We ran vdW-DF2 on MgYCuAsP in #156 (2/2 superlattice) and found that its mean atomic volume is 21 Å³ per atom. When Zn2SeS in P-4m2 (1 + 1 superlattice) is calculated with HSE, the orientationally averaged effective hole mass (harmonic average) is 0.361 m_0. When the Ca-Cu-Ag-Ga compound Ca4Cu3Ag3Ga2 in #166 (1/1 superlattice) is calculated with PET-OMat-S (machine-learned potential), the formation enthalpy is -0.3 eV atom⁻¹. We ran PET-MAD-S 1.6 (machine-learned potential) on the iridium rhodium germanide IrRhGe2 in #26 (1/1 superlattice) and found that its Debye temperature from elastic wave velocities is 327.4 K. When the Hf-Zn compound Hf2Zn in #139 is calculated with DFT-LDA, the mean atomic volume is 18 Å³ per atom. We ran RPA@r²SCAN on Nb2NiRu in P4/mmm (1 + 1 superlattice) and found that its formation enthalpy is -0.2 eV atom⁻¹. We ran WC on YScAu2Cd2 in P4/mmm (1 + 1 superlattice) and found that its density of states N(E) averaged over approximately EF ± 0.4 eV is 0.471 states/eV per atom. We ran GGA-PBEsol on the Li-Mg-Y-Ag compound LiMgYAg in #25 (4/4 superlattice) and found that its formation enthalpy is -0.1 eV atom⁻¹. When the hafnium titanium nitride Hf2TiN in #65 is calculated with HSE, the mean atomic volume is 16 Å³ per atom. We ran r²SCAN on MoCo3Ni4 in I4/mmm and found that its lattice parameter a is 3.484 angstrom, its c-axis length is 14.74 angstrom, its D_calc is 9.423 g/cm3, its mean nearest-neighbor separation is 2.464 angstrom and its average distance from Ni to its 12 nearest neighbors is 2.511 angstrom. We ran optB88-vdW on Li3AgH4Se2S2 in #3 (2/2 superlattice) and found that its effective mass of electrons is 0.39 m_0. We ran GGA-PBEsol on the Cu-Pt-Al compound CuPtAl3 in #10 (1/1 superlattice) and found that its mean atomic volume is 15 Å³ per atom. When Sn2Pb2SSeTe2 in #160 (2/2 superlattice) is calculated with GGA-PBEsol, the formation enthalpy is -0.4 eV atom⁻¹. We ran HSE on the ytterbium palladium platinum antimonide Yb2PdPtSb2 in #31 (2/2 superlattice) and found that its formation enthalpy is -0.9 eV atom⁻¹. When the Cs-K-Ga-Pb compound CsKGa2Pb2 in #99 is calculated with r²SCAN+D3(BJ) (remark: doubtful: it includes the strain energy of another functional's geometry), the formation enthalpy is -0.2 eV atom⁻¹. We ran GGA-PBEsol on Li2CaPH in #63 and found that its formation enthalpy is -0.8 eV atom⁻¹. We ran MACE-MPA-0+D3(BJ) (machine-learned potential) on the cesium silver cadmium selenide CsAgCdSe2 in #119 and found that its formation enthalpy is -0.7 eV atom⁻¹. When the Rh-Au-Cd compound RhAuCd4 in #123 is calculated with HSE, the formation enthalpy is -0.1 eV atom⁻¹. We ran rVV10 on a sheet of CaMgSbI (two layers, turned 180°, I over Ca) and found that its theoretical Eg (direct) is 1.922 eV. We ran MS-PBEl on the strontium gold silicide SrAuSi in #187 and found that its density of states N(E) averaged over approximately EF ± 0.4 eV is 0.503 states/eV per atom. We ran MACE-MPA-0 (machine-learned potential) on Ba2H2O2BrCl in #156 (1/1 superlattice) and found that its G_Hill is 9.44 GPa, its Hill-averaged Young's modulus is 25.57 GPa, its highest Γ-point phonon frequency of the simulation cell is 3631 1/cm, its Hill-averaged Poisson ratio is 0.355, its vL (polycrystal) is 3.373 km s⁻¹ and its isotropic aggregate VS is 1.600 km s⁻¹. When ZnGa2S4 in P-42m is calculated with HSE, the mean atomic volume is 21 Å³ per atom. When Zn4S2TeSe in #82 (1/1 superlattice) is calculated with PET-OMat-S (machine-learned potential), the bulk modulus K is 57 GPa. Measurements on V3Sn (Pm-3n) find a formation enthalpy of -66.9 kJ/mol (cubic, 298 K). When A15 V3Sn in #223 is calculated with HSE (remark: doubtful: it includes the strain energy of another functional's geometry), the formation enthalpy is -0.1 eV atom⁻¹.